We ran r²SCANh on SrW2O6 (C2/m) and found that its calculated band-gap energy is 2.4 eV.